DFT results

With rev-vdW-DF2, we obtain for Ti3Ir2Pt (P4/mmm) (remark: doubtful: it includes the strain energy of another functional's geometry) a formation energy per atom of -0.9 eV/atom.

Calculations on MgZr2Sn (I4/mmm) with MS1 (remark: doubtful: it includes the strain energy of another functional's geometry) yield a formation energy per atom of -0.4 eV/atom.

With PET-OMat-S (machine-learned potential), we obtain for Pt4Ni3Ga (I4/mmm) a formation energy per atom of -0.3 eV/atom.

With DFT (r2SCAN), we obtain for SrCa7N4H4 (R3m) a formation energy per atom of -0.9 eV/atom.

Calculations on V4Cr5 (I4/mmm) with OFR2 (remark: doubtful: it includes the strain energy of another functional's geometry) yield a formation energy per atom of 0.0 eV/atom.

With PET-OMat-S+D3(BJ) (machine-learned potential), we obtain for ordered BiSbSTe1.5Se0.5 (Cm) a formation energy per atom of -0.2 eV/atom.

With optB88-vdW, we obtain for Ru6Ge2Si (P-62m) (remark: doubtful: it includes the strain energy of another functional's geometry) a formation energy per atom of 0.0 eV/atom.

Calculations on Cd3BPO7 (Cm) with SevenNet-l3i5 (machine-learned potential) yield a formation energy per atom of -1.8 eV/atom.

Calculations on Zr2Ti2Te3Se4S (Pm) with r²SCAN+D3(BJ) yield a formation energy per atom of -1.3 eV/atom.

Calculations on ZrP2O6F2 (P-3m1) with SevenNet-l3i5+D3(BJ) (machine-learned potential) yield a formation energy per atom of -2.7 eV/atom.

Experiment gives YF3 (Pnma) a formation enthalpy of -1718.8 kJ/mol (298 K). Calculations on YF3 (P-3c1) with DFT (PBEsol) yield a formation energy per atom of -4.1 eV/atom.

With PET-MAD-S 1.6 (machine-learned potential), we obtain for SrPb3Ba2B2N6 (I4mm) a formation energy per atom of -0.5 eV/atom.

With hybrid DFT (HSE06), we obtain for RbCuZnS2 (Cmme) a formation energy per atom of -0.9 eV/atom.

With r²SCAN+D3(BJ), we obtain for Nb3PdS6 (R-3) a formation energy per atom of -1.1 eV/atom.

With AM05, we obtain for ordered Sn0.5Ge0.5PtO4 (Immm) a formation energy per atom of -1.0 eV/atom.

With DFT (PBEsol), we obtain for ordered CdTe0.125Se0.5S0.375 (P3m1) a formation energy per atom of -0.5 eV/atom.

With rMS-RPBEl, we obtain for La3Al2 (P4/mbm) a formation energy per atom of -0.3 eV/atom.

With DFT (r2SCAN), we obtain for Ti3MoC4 (R-3m) a formation energy per atom of -0.8 eV/atom.

With DFT (r2SCAN), we obtain for ZnCdGe2O6 (R3) a formation energy per atom of -1.6 eV/atom.

Calculations on LaPdAuGe2 (P4/nmm) with PET-MAD-S 1.6 (machine-learned potential) yield a formation energy per atom of -0.8 eV/atom.

Calculations on Sc2InN3 (Pmmn) with r²SCAN+D3(BJ)+SOC yield a formation energy per atom of -1.5 eV/atom.

Calculations on KReCl4F2 (I4/mmm) with DFT (r2SCAN) yield a formation energy per atom of -1.6 eV/atom.

With rSCAN, we obtain for IrBiSe (P213) (remark: doubtful: it includes the strain energy of another functional's geometry) a formation energy per atom of -0.3 eV/atom.

Calculations on a 2D form of NbPo2H (R3m) (1-layer) with rVV10 yield a formation energy per atom of -0.1 eV/atom.

Calculations on ScNbP (Pnma) with PET-OMAD-S (machine-learned potential) yield a formation energy per atom of -1.1 eV/atom.

With AM05, we obtain for Cs2SnBrI3 (Immm) (remark: doubtful: it includes the strain energy of another functional's geometry) a formation energy per atom of -1.4 eV/atom.

With hybrid DFT (HSE06), we obtain for Ba4PI5 (C2/m) a formation energy per atom of -1.9 eV/atom.

Calculations on Cu3AgP4Se4 (Pm) with r²SCAN-L (remark: doubtful: it includes the strain energy of another functional's geometry) yield a formation energy per atom of -0.1 eV/atom.

With DFT (r2SCAN), we obtain for Cr4Fe8Al3Ga (P-43m) a formation energy per atom of 0.0 eV/atom.

Calculations on ordered Mg0.125Zn0.875S0.5Se0.5 (P3m1) with r²SCAN+rVV10 yield a formation energy per atom of -1.0 eV/atom.

Calculations on PdAu5Cu4 (Cmmm) with hybrid DFT (HSE06) yield a formation energy per atom of -0.1 eV/atom.

Calculations on AuCu6In2 (C2/m) with DFT (LDA) yield a formation energy per atom of 0.0 eV/atom.